Within r2SCAN, Ti2NH (P3m1, no. 156) is found to have a daylight through a 10 nm film of 23 %, a width of hyperbolic range of 0.00 eV and a mean interband ε2 from 800 to 2500 nm of 36.

Within r²SCAN+U+rVV10, Tl2MnI2Br4 (C2/m, no. 12) is found to have a nearest neighbours (Mn–Br) of 2.45 Å, a nearest neighbours (Mn–I) of 2.95 Å and a nearest neighbours (Tl–Br) of 3.41 Å.

SrAu4Zn (C2/m, no. 12) was studied in r2SCAN, where its states at the Fermi level per eV per atom of its element (Sr 4d) equals 0.39, its states at the Fermi level per eV per atom of its element (Au 5d) equals 0.066 and its states at the Fermi level per eV per atom of its element (Zn 3d) equals 0.006.

Within r²SCAN+U, Li5CrBr4Cl4 (Cmmm, no. 65) is found to have a nearest neighbours (Cr–Cl) of 2.38 Å, a nearest neighbours (Li–Cl) of 2.50 Å and a nearest neighbours (Cr–Br) of 2.52 Å.

Cu2Au4Ga (I4/mmm, no. 139) was studied in r2SCAN, where its mean Bader basin volume (Cu) equals 11.3 Å³, its mean Bader basin volume (Au) equals 20.4 Å³ and its mean Bader basin volume (Ga) equals 11.3 Å³.

Fr3BeH5 (I4/mcm) was studied in r2SCAN, where its field gradient Vzz (Be) equals -0.036 ×10²¹ V/m², its field gradient's asymmetry (Be) equals 0.00, its quadrupole coupling size (Be) equals 0.046 MHz and its highest NQR line (Be) equals 0.023 MHz.

Within r2SCAN, Sr5In4Sn (P4/mmm) is found to have a states at the Fermi level of 0.51 per eV per atom.

C5H6ClN3O (P2_1/c, no. 14) was studied in r²SCAN+rVV10, where its electrons per atom (filled shells, N 2p) equals 3.9, its band centre from the valence band top (filled shells, N 2p) equals -4.58 eV, its electrons per atom (filled shells, Cl 3p) equals 5.1 and its band centre from the valence band top (filled shells, Cl 3p) equals -3.63 eV.

face-centered cubic hafnium metal was studied in r2SCAN, where its states at the Fermi level per eV per atom of its element (Hf 5d) equals 1.11.

Sc6Rh2Ag (Immm, no. 71) was studied in r2SCAN, where its electrons per atom (filled shells, Sc 3d) equals 1.8, its band centre from the Fermi level (filled shells, Sc 3d) equals -1.55 eV, its electrons per atom (filled shells, Rh 4d) equals 8.5, its band centre from the Fermi level (filled shells, Rh 4d) equals -3.01 eV, its electrons per atom (filled shells, Ag 4d) equals 9.7 and its band centre from the Fermi level (filled shells, Ag 4d) equals -5.20 eV.

Within r2SCAN, TaNb2Rh (Ama2, no. 40) is found to have a plasma frequency of 3.71 eV, a rms Fermi velocity of 4.37 ×10⁵ m/s, a resistivity times mean free path of 16.2 ×10⁻¹⁶ Ω m², a lowest plasma frequency of 3.70 eV, a highest plasma frequency of 3.72 eV and a resistivity times mean free path along best axis of 15.8 ×10⁻¹⁶ Ω m².

Cs3Tl2MgBr9 (P-3m1, no. 164) was studied in r²SCAN+rVV10, where its reflectance (450 nm) equals 10 %, its reflectance (550 nm) equals 11 %, its reflectance (633 nm) equals 13 % and its reflectance (650 nm) equals 13 %.

CuGa2Al (P2_1/m, no. 11) was studied in r2SCAN, where its mean Bader basin volume (Cu) equals 17.5 Å³, its mean Bader basin volume (Ga) equals 16.7 Å³ and its mean Bader basin volume (Al) equals 11.7 Å³.

Within r²SCAN+rVV10, C30H22N4O8 (P-1) is found to have a bulk modulus of 24 GPa.

Within r²SCAN+U, CsCr3O8 (Pnma, no. 62) is found to have a nearest neighbours (Cr–O) of 1.59 Å and a nearest neighbours (Cs–O) of 2.99 Å.

Cu2ZnMnS4 (I-42m, no. 121) was studied in r2SCAN, where its states at the Fermi level per eV per atom of its element (Cu 3d) equals 0.44, its states at the Fermi level per eV per atom of its element (Zn 3d) equals 0.013, its states at the Fermi level per eV per atom of its element (Mn 3d) equals 0.30 and its states at the Fermi level per eV per atom of its element (S 3p) equals 0.35.

Within r2SCAN, Ti5TaIr6 (Immm) is found to have a colour CIELAB (L*) of 80, a colour CIELAB (a*) of 0.00, a colour CIELAB (b*) of 0.00 and a colour CIELAB (C*) of 1.

Within r2SCAN, La7RuPt4 (Cm, no. 8) is found to have a calculated band gap of 0.00 eV.

LaIr2P (P6_222, no. 180) was studied in r2SCAN, where its permittivity at 633 nm (ε1) equals 16 and its permittivity at 633 nm (ε2) equals 25.

Within r²SCAN+rVV10 shifted to the HSE06 gap, C4H4AgN3O2 (Pca2_1, no. 29) is found to have an onset of direct absorption at 1 per μm of 5.21 eV, a calculated onset above band gap of 0.01 eV, an onset of direct absorption at 10 per μm of 5.43 eV, a direct absorption at 589 nm of 0.00 per μm and an efficiency of an ideal solar cell 0.5 μm thick by direct absorption of 0.0 %.

Within r2SCAN, Ti3Nb2C4 (C2/m, no. 12) is found to have an elastic constant (C11) of 400 GPa, an elastic constant (C12) of 111 GPa, an elastic constant (C13) of 141 GPa, an elastic constant (C22) of 445 GPa, an elastic constant (C23) of 108 GPa and an elastic constant (C33) of 464 GPa.

Ra2MoO3F4 (Cc, no. 9) was studied in r2SCAN, where its formation energy equals -3.32 eV per atom.

Within r²SCAN+rVV10, Ba2HgS3 (Pnma, no. 62) is found to have a nearest neighbours (Hg–S) of 2.55 Å and a nearest neighbours (Ba–S) of 3.11 Å.

ZrTa3Fe8 (R3m) was studied in r2SCAN, where its mean Bader basin volume (Zr) equals 13.2 Å³, its mean Bader basin volume (Ta) equals 15.8 Å³ and its mean Bader basin volume (Fe) equals 13.1 Å³.